{"compound": "CdAl2O4", "space_group": "Fd-3m", "system": "on the lattice of CdGa2O4", "method": "DFT-r2SCAN", "average nearest-neighbour interatomic distance [Å]": 2.021, "Al-site bond length averaged over the 6 nearest neighbours [Å]": 1.994}